Calculated properties

Calculations on heavily sodium-doped ZnSe (F-43m, 1.4×10²¹ dopant atoms/cm³ on 6.25% of the zinc sites) (periodic array of neutral dopants, at the undoped r2SCAN lattice) with r2SCAN meta-GGA (remark: not checked against measurements) yield an average relative change in lattice parameter for an unconstrained cell of 0.570 %, a Δa/a per unit doping concentration of 4.15 Å³ and a theoretical energy gap change attributable purely to doping-induced lattice strain of -0.073 eV. With r2SCAN meta-GGA, we obtain for InSb (F-43m) with Al on 3.12% of the In sites (4.5×10²⁰ cm⁻³) (periodic array of neutral dopants, at the undoped r2SCAN+rVV10 lattice) (remark: not checked against measurements) an average relative change in lattice parameter for an unconstrained cell of -0.184 %, a Δa/a per unit doping concentration of -4.09 Å³ and a theoretical energy gap change attributable purely to doping-induced lattice strain of 0.034 eV. Calculations on heavily zinc-doped GaP (F-43m, 1.5×10²¹ dopant atoms/cm³ on 6.25% of the gallium sites) (periodic array of neutral dopants, at the undoped r2SCAN lattice) with r2SCAN meta-GGA (remark: not checked against measurements) yield an average relative change in lattice parameter for an unconstrained cell of -0.077 %, a Δa/a per unit doping concentration of -0.50 Å³ and a theoretical energy gap change attributable purely to doping-induced lattice strain of -0.004 eV. Calculations on GaAlAs$_2$ (P-4m2) containing 1.4×10²¹ C atoms/cm³ in place of 12.5% of the Ga atoms (ordered alloy, periodic array of neutral dopants, at the undoped r2SCAN lattice) with r2SCAN meta-GGA (remark: not checked against measurements) yield an average relative change in lattice parameter for an unconstrained cell of -0.880 %, a relative change in lattice parameter c on relaxing the cell of -0.927 %, a relative change in lattice parameter perpendicular to c at zero stress of -0.857 %, a Δa/a per unit doping concentration of -6.43 Å³ and a theoretical energy gap change attributable purely to doping-induced lattice strain of 0.086 eV. Calculations on bromine-doped 2H-MoTe$_2$ (P63/mmc) at a doping concentration of 1.6×10²¹ cm⁻³ (6.25% of Te sites) (bulk layered crystal, periodic array of neutral dopants, at the undoped r2SCAN+rVV10 lattice, site symmetry m) with r²SCAN+rVV10 (remark: not checked against measurements; another form is close in energy, and other methods may prefer it) yield an average relative change in lattice parameter for an unconstrained cell of -0.058 %, a relative change in lattice parameter c on relaxing the cell of -0.196 %, a relative change in lattice parameter perpendicular to c at zero stress of 0.011 %, a Δa/a per unit doping concentration of -0.36 Å³ and a theoretical energy gap change attributable purely to doping-induced lattice strain of -0.011 eV. With r2SCAN meta-GGA, we obtain for hydrogen-doped GeO$_2$ in the rutile (P42/mnm) structure (H on 3.12% of O sites, 2.2×10²¹ H atoms per cm³) (periodic array of neutral dopants, at the undoped r2SCAN lattice) (remark: not checked against measurements) an average relative change in lattice parameter for an unconstrained cell of 0.485 %, a relative change in lattice parameter c on relaxing the cell of 0.340 %, a relative change in lattice parameter perpendicular to c at zero stress of 0.557 %, a Δa/a per unit doping concentration of 2.17 Å³ and a theoretical energy gap change attributable purely to doping-induced lattice strain of -0.188 eV. With r2SCAN meta-GGA, we obtain for InGaZnO$_4$ (R3m) doped with tungsten to 4.9×10²⁰ atoms/cm³ (4% of the indium sites) (crystal with Ga and Zn in separate layers, periodic array of neutral dopants, at the undoped r2SCAN lattice, site symmetry 3m) (remark: not checked against measurements) an average relative change in lattice parameter for an unconstrained cell of 0.028 %, a relative change in lattice parameter c on relaxing the cell of 0.009 %, a relative change in lattice parameter perpendicular to c at zero stress of 0.038 %, a Δa/a per unit doping concentration of 0.58 Å³ and a theoretical energy gap change attributable purely to doping-induced lattice strain of -0.003 eV. With r²SCAN+rVV10, we obtain for P-3m1 HfS$_2$ doped with 1.7×10^21 cm^-3 V on Hf sites (11.1% substitution) (bulk layered crystal, periodic array of neutral dopants, at the undoped r2SCAN+rVV10 lattice) (remark: not checked against measurements) an average relative change in lattice parameter for an unconstrained cell of -0.669 %, a relative change in lattice parameter c on relaxing the cell of -0.397 %, a relative change in lattice parameter perpendicular to c at zero stress of -0.805 %, a Δa/a per unit doping concentration of -4.04 Å³ and a theoretical energy gap change attributable purely to doping-induced lattice strain of -0.073 eV.